Computed values

| crystal | case | functional | remark | ΔG‡ component at 25 °C from the electronic energy in vacuum [kJ mol⁻¹] | continuum solvation contribution to the Gibbs energy of activation at 25 °C [kJ mol⁻¹] | ZPE correction to the activation free energy at 25 °C [kJ mol⁻¹] | thermal enthalpy correction to ΔG‡ (excluding ZPE) at 25 °C [kJ mol⁻¹] | entropy correction (-TΔS) to the Gibbs activation energy at 25 °C [kJ mol⁻¹] |
|---|---|---|---|---|---|---|---|---|
| the aqueous cleavage of the Si-O bond of SiF3-OTi(OH)3 (a cluster model of a silicate of Ti) by F⁻ | 3 further explicit waters, etchant at 1 mol/L, associative path | ωB97M-V/SMD//B3LYP-D4 | this method missed its lab check; the metal has fewer neighbors than in many solids, so may react far more easily than its film; the metal may hold too few waters; forms with a further bridge, which can be much lower, were left out | 110.8 | -80.8 | 4.8 | -2.6 | 9.6 |
| the aqueous cleavage of the Si-Ge bond of Si(GeH3)2(OH)-GeH3 (a cluster model of SiGe) by HF with H3O⁺ | 3 further explicit waters, etchant at 1 mol/L, its parts already together, associative path | ωB97M-V/SMD//B3LYP-D4 | this method missed its lab check; ωB97M-V's barriers for Ge and SiGe are far above those from measured etch rates | 108.4 | -80.1 | 14.4 | -2.0 | 61.8 |
| aqueous cleavage of the Si-C bond of SiF3-CH2SiH3 (a cluster model of SiC or SiCO) by OH⁻ with N(CH3)4⁺ | 3 further explicit waters, etchant at 1 mol/L, its parts already together, associative path | ωB97M-V/SMD//B3LYP-D4 | this method missed its lab check | 160.3 | -16.6 | -9.6 | -4.5 | 10.9 |
| Sn-O bond breaking by H2O in the water-solvated SnF3-OSn(OH)3 cluster model of SnO2 | 3 further explicit waters, in pure water, hydrolysis | ωB97M-V/SMD//B3LYP-D4 | this method missed its lab check; the metal has fewer neighbors than in many solids, so may react far more easily than its film; the metal may hold too few waters; ωB97M-V's barriers on metals are below measured ones; forms with a further bridge, which can be much lower, were left out | 34.8 | 28.2 | 0.9 | -1.1 | 2.0 |
| Si–O bond cleavage in SiF3-OZr(OH)3 (zirconium silicate cluster model) by HF in aqueous solution | 3 further explicit waters, etchant at 1 mol/L, associative path | ωB97M-V/SMD//B3LYP-D4 | this method missed its lab check; the metal has fewer neighbors than in many solids, so may react far more easily than its film; the metal may hold too few waters; forms with a further bridge, which can be much lower, were left out | -36.6 | 84.7 | -10.0 | -4.2 | 10.7 |
| Si–Si oxidation reaction between the HO2⁻ anion and the Si(SiH3)F2–SiH3 molecular cluster model of silicon in water | 4 further explicit waters, etchant at 1 mol/L, multistep oxidation | ωB97M-V/SMD//B3LYP-D4 | this method missed its lab check; a deeper minimum may come first, from which it would be higher | 42.1 | -3.3 | -5.4 | -0.9 | 2.3 |
| scission by aqueous OH⁻ of the Zr–N bond in a Zr(OH)3-NHZr(OH)3 cluster modeling the oxidized surface of zirconium nitride | 3 further explicit waters, etchant at 1 mol/L, hydrolysis | ωB97M-V/SMD//B3LYP-D4 | this method missed its lab check; the metal has fewer neighbors than in many solids, so may react far more easily than its film; the metal may hold too few waters; ωB97M-V's barriers on metals are below measured ones; forms with a further bridge, which can be much lower, were left out | 60.5 | -11.5 | 4.0 | -4.5 | 9.3 |
| aqueous-phase H2O2 oxidation of the SiF3-SiH2SiH3 cluster model of Si at its Si-Si bond | 3 further explicit waters, etchant at 1 mol/L, multistep oxidation | ωB97M-V/SMD//B3LYP-D4 | this method missed its lab check | -15.8 | 18.6 | 1.1 | -1.4 | 56.1 |
| germanium–germanium bond cleavage of Ge(GeH3)3–GeH3 by HF with H3O⁺ in water, modelling germanium | 3 further explicit waters, etchant at 1 mol/L, its parts already together, dissociative path | ωB97M-V/SMD//B3LYP-D4 | this method missed its lab check; ωB97M-V's barriers for Ge and SiGe are far above those from measured etch rates | 88.9 | 33.3 | -2.1 | 3.9 | 48.7 |
| aqueous cleavage of the Si-O bond of SiF-O at a bridgehead of the cage Si(OSiH2O)3SiH (a cluster model of SiO2) by F⁻ | 3 further explicit waters, etchant at 1 mol/L, associative path | ωB97M-V/SMD//B3LYP-D4 | this method missed its lab check | -100.1 | 73.1 | 13.2 | -4.0 | 66.7 |
| the aqueous cleavage of the Si-O bond of Si(OH)2F-OSiH3 (a cluster model of SiO2) by HF2⁻ | no further explicit waters, etchant at 1 mol/L, associative path | ωB97M-V/SMD//B3LYP-D4 | this method missed its lab check; with so few waters the barrier may be far off | 33.3 | -11.0 | 5.0 | -3.5 | 10.1 |
| the aqueous cleavage of the Ge-Ge bond of Ge(GeH3)(OH)2-GeH3 (a cluster model of germanium) by water | 2 further explicit waters, in pure water, direct path with no adduct | ωB97M-V/SMD//B3LYP-D4 | this method missed its lab check; ωB97M-V's barriers for Ge and SiGe are far above those from measured etch rates | 107.8 | -12.6 | 3.4 | -5.9 | 54.9 |